DFT results

At the DFT-PBEsol level, the band of the rock of CH3 bonded to Si (the 3rd highest in wavenumber of 3 such; one mode per cell) at the reacting site before the step O-SiMe3* + Al2Me6 → O-Al2Me5* + SiMe4 (earlier: SiMe3(NMe2) binds at O-H and loses NMe2 as HNMe2) on SiO2(101) (α-cristobalite, 4.9 single silanols/nm²) (cell area 1.6 nm²) (remark: not checked against measurements) shows a per-cell infrared absorption intensity for light polarized normal to the surface of 1.6 km/mol.
According to r²SCAN+rVV10, the band of the bend of OH bonded to two Zn (the lower in wavenumber of 2 such; one mode per cell) at the reacting site before the step O-H* + O-AlCl2* → (O)2AlCl* + HCl (earlier: AlCl3 monomer binds at O-H and loses Cl as HCl) on amorphous InGaZnO4 with 6.9 OH per nm² (1.2 nm² cell) (remark: not checked against measurements; one small patch, and a learned potential made the glass; other bonds also changed, which the equation doesn't show) has a per-cell infrared absorption intensity for light polarized normal to the surface of 1.2 km/mol.